Computed values

Al(CH3CH(CH3)O)I2 adsorbate on a γ-TiAl(110) slab with a terminating Al layer by detailed balance with unit sticking on optB88-vdW//rev-vdW-DF2 (remark: the same calculation in rev-vdW-DF2 missed its lab check on binding energies; some starts fell apart, so it may be short-lived) → log10 of the desorption rate constant in s⁻¹ (200 °C) -11.0, log10 of the desorption rate constant in s⁻¹ (300 °C) -5.9, log10 of the desorption rate constant in s⁻¹ (400 °C) -2.3
Cu_6/GaN(10-10) (clean surface), minimum-energy piled-up or vertical arrangement by r2SCAN+rVV10 → shortest Cu-Cu distance within the cluster 2.32 Å, shortest distance to a surface N atom 1.90 Å, net Bader charge on the cluster 0.65 e, net Hirshfeld spin moment on the cluster 0.0 μB, adhesion energy against the free cluster frozen in this shape (positive if bound) 9.06 eV
vitreous SiO2, one CO2 molecule, most favorable site in one cell, center to nearest glass atom 3.09 Å before insertion, shortest contact after insertion 3.06 Å for C–O, no thermal motion by r2SCAN+rVV10 (remark: a learned potential made the glass) → harmonic wavenumber of the guest with the glass held still (7th highest mode) 60 cm-1, harmonic wavenumber of the guest with the glass held still (8th highest mode) 40 cm-1, harmonic wavenumber of the guest with the glass held still (9th highest mode) 30 cm-1
acetic acid adsorbed on chlorinated rutile TiO2(110), with 2.6 terminal Cl and 2.6 bridging Cl per nm², adsorbed without dissociation, 0.87/nm² by ωB97M-V//r2SCAN+rVV10 (remark: not checked against measurements; depends on the slab's thickness) → adsorption energy (negative if bound) -1.77 eV
one Cr atom on free-standing monolayer 1T-SnS2 with two S vacancies, one in each face and as close as they can be, where it lands by r2SCAN+rVV10 (remark: this method missed its lab check) → distance from the sheet's mid-plane 1.09 Å
gaseous nacnac, name: the neutral radical of the N,N'-dimethyl-2,4-pentanediiminato ligand by ωB97X-D3(BJ) → shortest C-H bond length 1.093 Å, longest C-H bond length 1.106 Å, shortest C-N bond length 1.301 Å, longest C-N bond length 1.448 Å, shortest C-C bond length 1.436 Å, longest C-C bond length 1.518 Å
the aqueous equilibrium C3H12N2²⁺ ⇌ C3H11N2⁺ + H⁺, ligand, in any protonation state: 1,3-diaminopropane by ωB97M-V/C-PCM//B3LYP-D4 with no outer waters and a literature proton hydration energy (remark: the same calculation in ωB97M-V/SMD missed its lab check) → pKa at 25 °C 2.5
otherwise hydrogen-covered silicon (110) face, loss peak (mostly the Si-H stretch of SiH bonded to Ge and two Si) in the infrared difference spectrum (after less before, reacting groups only, field normal to the surface, 20 cm-1 line width) of the step SiH4(g) → SiH3* + H* (at two bonded surface atoms (bare Ge and bare Ge)), simulation cell of 1.3 nm² by r2SCAN+rVV10 (remark: not checked against measurements; this method's intensities are noisy on Si and Ge, and weak ones by twofold or more; the product may have lower forms) → infrared intensity lost (per cell, as that of one line of the same height) 9.8 km/mol
wurtzite Al0.67Sc0.33N alloyed with Ca and Hf at 8.33% and 8.33% of the cation sites, respectively, fully relaxed, single Al24Sc16Hf4Ca4N48 SQS, single domain by DFT-PBEsol (remark: the same calculation in r2SCAN+rVV10 missed its lab check; uncertain, as one strain is very soft; functionals disagree widely) → piezoelectric constant d33 130.3 pm/V
tantalum trialuminide [No. 139], tantalum antisite on the aluminum site (Ta_Al), Wyckoff multiplicity 2, site symmetry 4/mmm, D0_22 structure by r2SCAN + dilute-defect thermodynamics with r2SCAN vibrations (remark: not checked against measurements) → log10 of the equilibrium concentration per lattice site at 400 °C (stoichiometric crystal) -10.1, log10 of the equilibrium concentration per lattice site at 400 °C (0.2 at.% excess Al) -20.0, log10 of the equilibrium concentration per lattice site at 400 °C (0.2 at.% excess Ta) -2.7
non-crystalline SiO2 layer over a non-crystalline InGaZnO4 underlayer, Si atom (bonded to 3 O at 1.62 to 1.66 Å and 1 Si at 2.50 Å; 1.5 Å from the defect's centre; 2.6 Å into the amorphous SiO2 from the interface) at an O vacancy (charge 0; 3.0 Å into the amorphous SiO2 from the interface) in a stack by HSE06 ΔSCF (remark: atoms' shifts narrowly missed their lab check; one small model of the interface; the frozen core made Si's shifts 12% too large in test molecules) → core-level Si 2p binding-energy shift (relative to the mean line inside the amorphous SiO2 without the defect) -0.26 eV
aqueous conversion of [TiCl(OH)4]⁻ (trigonal bipyramidal, singlet) to [TiOCl(OH)2]⁻ (tetrahedral, singlet), liquid water as the balancing species by PBE0-D3(BJ)/SMD//B3LYP-D4 with no outer waters (remark: not checked against measurements) → standard Gibbs energy change at 25 °C -4.9 kJ/mol